Simulation summary

| crystal | symmetry | theory | result |
|---|---|---|---|
| Ba2CuGa | No. 8 | r²SCAN+rVV10 | nearest-neighbour Cu–Ga distance 2.57 angstrom; nearest-neighbour Ba–Cu distance 3.33 angstrom |
| BaLa2Pt | No. 160 | DFT (r2SCAN) | nearest-neighbour La–Pt distance 2.94 angstrom; nearest-neighbour Ba–La distance 4.28 angstrom |
| Ba5NbN4F2 | Amm2 | DFT (r2SCAN) | nearest-neighbour Nb–N distance 1.96 angstrom; nearest-neighbour Ba–N distance 2.60 angstrom; nearest-neighbour Ba–F distance 2.74 angstrom |
| Cl2F8Na | No. 15 | DFT (r2SCAN) | nearest-neighbour Cl–F distance 1.70 angstrom; nearest-neighbour Na–F distance 2.30 angstrom |
| AsAuBa4I2 | No. 10 | r²SCAN+rVV10 | nearest-neighbour Ba–Au distance 3.23 angstrom; nearest-neighbour Ba–As distance 3.24 angstrom; nearest-neighbour Ba–I distance 3.63 angstrom |
| O4VW | No. 63 | r²SCAN+U | nearest-neighbour W–O distance 1.87 angstrom; nearest-neighbour V–O distance 1.98 angstrom |
| CNSc4 | No. 12 | DFT (r2SCAN) | nearest-neighbour Sc–N distance 2.25 angstrom; nearest-neighbour Sc–C distance 2.26 angstrom |
| CrFeRuGa | Imm2 | DFT (r2SCAN) | nearest-neighbour Fe–Ru distance 2.62 angstrom |
| LaN3Ta | No. 12 | DFT (r2SCAN) | nearest-neighbour N–N distance 1.25 angstrom; nearest-neighbour Ta–N distance 2.00 angstrom; nearest-neighbour La–N distance 2.42 angstrom |
| Cs8Au3Br4 | C2/m | r²SCAN+rVV10 | nearest-neighbour Cs–Br distance 3.58 angstrom; nearest-neighbour Cs–Au distance 3.59 angstrom |
| Ba5As3 | P63/mcm | r²SCAN+rVV10 | nearest-neighbour Ba–As distance 3.27 angstrom |
| AuBa2Mg | No. 160 | r²SCAN+rVV10 | nearest-neighbour Mg–Au distance 2.75 angstrom; nearest-neighbour Ba–Au distance 3.55 angstrom; nearest-neighbour Ba–Mg distance 3.55 angstrom |
| HfInIrMg | No. 99 | DFT (r2SCAN) | nearest-neighbour Hf–Ir distance 2.74 angstrom; nearest-neighbour Mg–Ir distance 2.76 angstrom; nearest-neighbour Mg–In distance 3.10 angstrom |
| Sr8AsN4 | F-43m | r²SCAN+rVV10 | nearest-neighbour Sr–N distance 2.61 angstrom; nearest-neighbour Sr–As distance 2.85 angstrom |
| Y4ZnPTe2 | P2/m | r²SCAN+rVV10 | nearest-neighbour Y–P distance 2.82 angstrom; nearest-neighbour Y–Zn distance 2.88 angstrom; nearest-neighbour Y–Te distance 3.07 angstrom |
| AlLaSr | No. 63 | DFT (r2SCAN) | nearest-neighbour Al–Al distance 2.66 angstrom; nearest-neighbour La–Al distance 3.30 angstrom; nearest-neighbour Sr–Al distance 3.51 angstrom |
| K2AmTeO6 | Fm-3m | DFT (r2SCAN) | nearest-neighbour Te–O distance 1.93 angstrom; nearest-neighbour Am–O distance 2.21 angstrom; nearest-neighbour K–O distance 2.93 angstrom |
| Pu3Rb4S8U | No. 166 | r²SCAN+rVV10 | nearest-neighbour U–S distance 2.81 angstrom; nearest-neighbour Pu–S distance 2.82 angstrom; nearest-neighbour Rb–S distance 3.32 angstrom |
| Ca6Ge2N | No. 225 | DFT (r2SCAN) | nearest-neighbour Ca–N distance 2.32 angstrom; nearest-neighbour Ca–Ge distance 3.41 angstrom |
| La5Ge6 | Cmmm | DFT (r2SCAN) | nearest-neighbour Ge–Ge distance 2.49 angstrom; nearest-neighbour La–Ge distance 3.13 angstrom |
| BCaLa | No. 63 | DFT (r2SCAN) | nearest-neighbour B–B distance 1.72 angstrom; nearest-neighbour La–B distance 2.77 angstrom; nearest-neighbour Ca–Ca distance 3.30 angstrom |
| BiF6Fr2 | No. 164 | DFT (r2SCAN) | nearest-neighbour Bi–F distance 2.14 angstrom; nearest-neighbour Fr–F distance 3.16 angstrom |
| AlFe2Ga | No. 123 | DFT (r2SCAN) | nearest-neighbour Fe–Fe distance 2.60 angstrom; nearest-neighbour Al–Al distance 2.61 angstrom; nearest-neighbour Ga–Ga distance 2.61 angstrom |
| Fr3BiF7 | Cm | DFT (r2SCAN) | nearest-neighbour Bi–F distance 2.17 angstrom; nearest-neighbour Fr–F distance 2.96 angstrom |
| HgK2O12Pu3 | No. 2 | DFT (r2SCAN) | nearest-neighbour Pu–O distance 1.77 angstrom; nearest-neighbour Hg–O distance 2.01 angstrom; nearest-neighbour K–O distance 2.68 angstrom |
| Cl14Co3K6 | No. 1 | r²SCAN+U+rVV10 | nearest-neighbour Co–Cl distance 2.17 angstrom; nearest-neighbour K–Cl distance 3.00 angstrom |
| CsO9Pu3 | No. 65 | DFT (r2SCAN) | nearest-neighbour Pu–O distance 1.95 angstrom; nearest-neighbour Cs–O distance 3.48 angstrom |
| K4Pu3S8Ti | No. 166 | r²SCAN+rVV10 | nearest-neighbour Ti–S distance 2.60 angstrom; nearest-neighbour Pu–S distance 2.78 angstrom; nearest-neighbour K–S distance 3.13 angstrom |
| Ba5P3 | C2/m | r²SCAN+rVV10 | nearest-neighbour Ba–P distance 3.15 angstrom |
| AgCa4Zn2 | No. 139 | DFT (r2SCAN) | nearest-neighbour Ca–Ag distance 3.18 angstrom; nearest-neighbour Ca–Zn distance 3.18 angstrom |
| AgBa4I2Sb | No. 10 | r²SCAN+rVV10 | nearest-neighbour Ba–Ag distance 3.35 angstrom; nearest-neighbour Ba–Sb distance 3.41 angstrom; nearest-neighbour Ba–I distance 3.61 angstrom |
| Ba2NiRuSi2 | No. 115 | r²SCAN+rVV10 | nearest-neighbour Ni–Si distance 2.33 angstrom; nearest-neighbour Ru–Si distance 2.33 angstrom; nearest-neighbour Ba–Si distance 3.33 angstrom |